rock salt Al0.67Sc0.33N with Ca on 4.17% of the cation sites and Ti on 4.17% of the cation sites, stress-free, one quasi-random Al28Sc16Ti2Ca2N48 cell by r2SCAN+rVV10 → effective coordination number of Al 5.7, mean bond length of Al 2.076 Å, effective coordination number of Sc 5.9, mean bond length of Sc 2.173 Å, effective coordination number of Ca 5.9, mean bond length of Ca 2.268 Å